Calculated properties

formula & space group & case & theory & remark & result \\
\hline
F-for-P substitution in suspended monolayer black phosphorus & - & - & r2SCAN+rVV10 & such values missed their lab check & transition level above valence band (0/-1) 1.23 eV; transition level below conduction band (0/-1) -0.20 eV; transition level relative to the vacuum level (0/-1) -3.97 eV \\
zinc-blende AlP & F-43m & Ru on Al's site & r2SCAN with HSE06 band edges & less sure for a partly filled d or f shell & transition level above valence band (+1/0) 1.26 eV; transition level below conduction band (+1/0) 1.02 eV; transition level above valence band (0/-1) 1.93 eV; transition level below conduction band (0/-1) 0.35 eV \\
monoclinic hafnium oxide & - & Ta interstitial (Ta_i), net spin 0 μB at charge +3 and 1 μB at charge +2 & r2SCAN & the spin is unsure; this method missed its lab check & transition level above valence band (+3/+2) 2.58 eV; transition level below conduction band (+3/+2) 2.01 eV \\
ordered Hf0.5Zr0.5O2 & Pc & Hf-site Mn (Mn_Hf), net spin 4 μB at charge -1 and 5 μB at charge -2 & HISS & this method missed its lab check & transition level above valence band (-1/-2) 3.07 eV; transition level below conduction band (-1/-2) 3.43 eV \\